| Crystal | Functional | Remark | Result |
|---|---|---|---|
| tetragonal Nb4N5(001)/tetragonal HgCdTe2(100) [zincblende (110)] stack | r2SCAN+rVV10 | this method failed a lab check: work of separation | work of separation per unit area 0.61 J/m² |
| Au(001) on Ti-ended Ti5Si3(0001) (Mn5Si3 structure) | r2SCAN+rVV10 | this method failed its lab check | interface separation energy 3.70 J/m²; adhesion energy W_ad (capped at twice the metal's surface energy) 2.79 J/m²; contact angle θ 0 degrees |
| R-3m Bi4Se3(0001) on P63mc ZnS(0001)A [4H polytype] | r2SCAN+rVV10 | this method failed a lab check: work of separation | work of separation per unit area 0.75 J/m² |
| tetragonal SnO2(110)/orthorhombic AlGaN2(010) [wurtzite (10-10)] stack | r2SCAN+rVV10 | - | work of separation per unit area 1.35 J/m²; shortest film–substrate distance 1.84 angstrom; interface dipole barrier 1.02 eV |